{"formula": "triclinic SnFeY4", "sg": "P-1, #2", "xc": "DFT (r2SCAN)", "Y 4d electron count per atom (filled states)": 2.1, "occupied Y 4d band center relative to the Fermi level [eV]": -1.48, "Fe 3d electron count per atom (filled states)": 6.7, "occupied Fe 3d band center relative to the Fermi level [eV]": -2.34, "Sn 5s electron count per atom (filled states)": 1.4, "occupied Sn 5s band center relative to the Fermi level [eV]": -7.49}
{"formula": "tetragonal GaNbTi2", "sg": "P4/mmm, #123", "xc": "DFT (r2SCAN)", "Ti 3d electron count per atom (filled states)": 2.8, "occupied Ti 3d band center relative to the Fermi level [eV]": -1.36, "Nb 4d electron count per atom (filled states)": 4.5, "occupied Nb 4d band center relative to the Fermi level [eV]": -1.57, "Ga 4s electron count per atom (filled states)": 1.1, "occupied Ga 4s band center relative to the Fermi level [eV]": -6.95}
{"formula": "orthorhombic AlInS3", "sg": "Cmc21, #36", "xc": "r2SCAN+rVV10", "In 5s electron count per atom (filled states)": 0.9, "mean energy of the filled indium 5s states measured from the valence band edge [eV]": -6.08, "In 5p electron count per atom (filled states)": 1.5, "Al 3p electron count per atom (filled states)": 1.7, "S 3p electron count per atom (filled states)": 4.6, "mean energy of the filled sulfur 3p states measured from the valence band edge [eV]": -2.41}
{"formula": "monoclinic CeLa2K3S6", "sg": "C2/m, #12", "xc": "r2SCAN+rVV10", "K 3p electron count per atom (filled states)": 6.0, "mean energy of the filled potassium 3p states measured from the valence band edge [eV]": -14.40, "La 5d electron count per atom (filled states)": 1.7, "La 4f electron count per atom (filled states)": 0.2, "mean energy of the filled lanthanum 4f states measured from the valence band edge [eV]": -2.50, "Ce 5d electron count per atom (filled states)": 1.7}
{"formula": "tetragonal InZn3Ag4Ca2", "sg": "P-4m2, #115", "xc": "DFT (r2SCAN)", "Ag 4d electron count per atom (filled states)": 9.9, "occupied Ag 4d band center relative to the Fermi level [eV]": -5.21, "Zn 3d electron count per atom (filled states)": 10, "occupied Zn 3d band center relative to the Fermi level [eV]": -7.56, "In 5s electron count per atom (filled states)": 1.6, "occupied In 5s band center relative to the Fermi level [eV]": -5.54}
{"formula": "monoclinic TaIrSr2O6", "sg": "C2/m, #12", "xc": "DFT (r2SCAN)", "Ir 5d electron count per atom (filled states)": 7.0, "mean energy of the filled iridium 5d states measured from the valence band edge [eV]": -2.83, "Ta 5d electron count per atom (filled states)": 2.5, "mean energy of the filled tantalum 5d states measured from the valence band edge [eV]": -5.76, "O 2p electron count per atom (filled states)": 5.1, "mean energy of the filled oxygen 2p states measured from the valence band edge [eV]": -4.57}
{"formula": "monoclinic MoFeLaCaO6", "sg": "Pc, #7", "xc": "r2SCAN+U", "Mo 4d electron count per atom (filled states)": 3.7, "mean energy of the filled molybdenum 4d states measured from the valence band edge [eV]": -4.10, "O 2p electron count per atom (filled states)": 5.0, "mean energy of the filled oxygen 2p states measured from the valence band edge [eV]": -3.80}
{"formula": "tetragonal CuPt6Sc", "sg": "P4/mmm, #123", "xc": "DFT (r2SCAN)", "Sc 3d electron count per atom (filled states)": 1.9, "occupied Sc 3d band center relative to the Fermi level [eV]": -3.19, "Pt 5d electron count per atom (filled states)": 9.0, "occupied Pt 5d band center relative to the Fermi level [eV]": -3.42, "Cu 3d electron count per atom (filled states)": 9.7, "occupied Cu 3d band center relative to the Fermi level [eV]": -2.21}
{"formula": "tetragonal AgPd4La2Ge3", "sg": "P-4m2, #115", "xc": "DFT (r2SCAN)", "Ag 4d electron count per atom (filled states)": 9.8, "occupied Ag 4d band center relative to the Fermi level [eV]": -5.01, "Ge 4s electron count per atom (filled states)": 1.4, "occupied Ge 4s band center relative to the Fermi level [eV]": -8.82, "Ge 4p electron count per atom (filled states)": 2.9, "occupied Ge 4p band center relative to the Fermi level [eV]": -2.96}
{"formula": "Ni6GeAs", "sg": "P4/mmm", "xc": "DFT (r2SCAN)", "Ni 3d electron count per atom (filled states)": 8.9, "occupied Ni 3d band center relative to the Fermi level [eV]": -2.18, "Ge 4s electron count per atom (filled states)": 1.5, "occupied Ge 4s band center relative to the Fermi level [eV]": -10.19, "Ge 4p electron count per atom (filled states)": 3.1, "occupied Ge 4p band center relative to the Fermi level [eV]": -5.19}
{"formula": "hexagonal GaRuNb", "sg": "P-62m, #189", "xc": "DFT (r2SCAN)", "Nb 4d electron count per atom (filled states)": 4.1, "occupied Nb 4d band center relative to the Fermi level [eV]": -2.59, "Ru 4d electron count per atom (filled states)": 7.3, "occupied Ru 4d band center relative to the Fermi level [eV]": -2.65, "Ga 4s electron count per atom (filled states)": 1.0, "occupied Ga 4s band center relative to the Fermi level [eV]": -7.24}
{"formula": "tetragonal MnWNb6", "sg": "I4/mmm, #139", "xc": "DFT (r2SCAN)", "Nb 4d electron count per atom (filled states)": 4.3, "occupied Nb 4d band center relative to the Fermi level [eV]": -1.88, "W 5d electron count per atom (filled states)": 5.0, "occupied W 5d band center relative to the Fermi level [eV]": -2.00, "Mn 3d electron count per atom (filled states)": 5.6, "occupied Mn 3d band center relative to the Fermi level [eV]": -2.35}
{"formula": "C12H18N8O2", "sg": "P-1", "xc": "r2SCAN+rVV10", "N 2p electron count per atom (filled states)": 3.8, "mean energy of the filled nitrogen 2p states measured from the valence band edge [eV]": -5.16}
{"formula": "tetragonal Al4AuCu3La2", "sg": "P-4m2, #115", "xc": "DFT (r2SCAN)", "Au 5d electron count per atom (filled states)": 9.5, "occupied Au 5d band center relative to the Fermi level [eV]": -5.39, "Al 3p electron count per atom (filled states)": 2.4, "occupied Al 3p band center relative to the Fermi level [eV]": -2.58}
{"formula": "orthorhombic Ni9La2Ge", "sg": "Cmmm, #65", "xc": "DFT (r2SCAN)", "La 5d electron count per atom (filled states)": 2.5, "occupied La 5d band center relative to the Fermi level [eV]": -2.87, "La 4f electron count per atom (filled states)": 0.3, "occupied La 4f band center relative to the Fermi level [eV]": -1.85, "Ni 3d electron count per atom (filled states)": 8.9, "occupied Ni 3d band center relative to the Fermi level [eV]": -1.82}
{"formula": "Ti4Pt2Cu3", "sg": "P-3m1", "xc": "DFT (r2SCAN)", "Ti 3d electron count per atom (filled states)": 2.9, "occupied Ti 3d band center relative to the Fermi level [eV]": -2.17, "Pt 5d electron count per atom (filled states)": 8.9, "occupied Pt 5d band center relative to the Fermi level [eV]": -4.54, "Cu 3d electron count per atom (filled states)": 9.7, "occupied Cu 3d band center relative to the Fermi level [eV]": -3.25}
{"formula": "tetragonal GaRh2Y5", "sg": "I4/mcm, #140", "xc": "DFT (r2SCAN)", "Ga 4p electron count per atom (filled states)": 2.7, "occupied Ga 4p band center relative to the Fermi level [eV]": -1.59}
{"formula": "orthorhombic Bi2CaTeO8", "sg": "Cmmm, #65", "xc": "DFT (r2SCAN)", "Bi 6s electron count per atom (filled states)": 1.5, "occupied Bi 6s band center relative to the Fermi level [eV]": -8.92, "Bi 6p electron count per atom (filled states)": 1.2, "occupied Bi 6p band center relative to the Fermi level [eV]": -4.92, "Te 5s electron count per atom (filled states)": 0.7, "occupied Te 5s band center relative to the Fermi level [eV]": -10.48}
{"formula": "rhombohedral Al3YGe3", "sg": "R-3, #148", "xc": "DFT (r2SCAN)", "Y 4d electron count per atom (filled states)": 1.9, "occupied Y 4d band center relative to the Fermi level [eV]": -3.10, "Al 3p electron count per atom (filled states)": 1.8, "occupied Al 3p band center relative to the Fermi level [eV]": -4.77, "Ge 4s electron count per atom (filled states)": 1.3, "occupied Ge 4s band center relative to the Fermi level [eV]": -8.88}
{"formula": "monoclinic Co5Cu3Sr7BaO24", "sg": "Cm, #8", "xc": "r2SCAN+U", "O 2p electron count per atom (filled states)": 5.0, "occupied O 2p band center relative to the Fermi level [eV]": -2.30}
{"formula": "orthorhombic AuPdRhTi", "sg": "Pmmm, #47", "xc": "DFT (r2SCAN)", "Ti 3d electron count per atom (filled states)": 2.7, "occupied Ti 3d band center relative to the Fermi level [eV]": -3.04, "Rh 4d electron count per atom (filled states)": 8.4, "occupied Rh 4d band center relative to the Fermi level [eV]": -2.85, "Pd 4d electron count per atom (filled states)": 9.3, "occupied Pd 4d band center relative to the Fermi level [eV]": -3.76}
{"formula": "C14H8Br2F2O2", "sg": "P21/c", "xc": "r2SCAN+rVV10", "Br 4p electron count per atom (filled states)": 5.0, "mean energy of the filled bromine 4p states measured from the valence band edge [eV]": -2.23, "F 2p electron count per atom (filled states)": 5.3, "mean energy of the filled fluorine 2p states measured from the valence band edge [eV]": -6.52}
{"formula": "orthorhombic Al3MnSc4", "sg": "Pmmm, #47", "xc": "DFT (r2SCAN)", "Sc 3d electron count per atom (filled states)": 2.0, "occupied Sc 3d band center relative to the Fermi level [eV]": -1.66, "Mn 3d electron count per atom (filled states)": 5.5, "occupied Mn 3d band center relative to the Fermi level [eV]": -3.10, "Al 3p electron count per atom (filled states)": 2.5, "occupied Al 3p band center relative to the Fermi level [eV]": -2.46}
{"formula": "orthorhombic WLaO4Cl", "sg": "Pnma, #62", "xc": "DFT (r2SCAN)", "O 2p electron count per atom (filled states)": 4.8, "mean energy of the filled oxygen 2p states measured from the valence band edge [eV]": -2.26, "Cl 3p electron count per atom (filled states)": 5.5, "mean energy of the filled chlorine 3p states measured from the valence band edge [eV]": -1.09}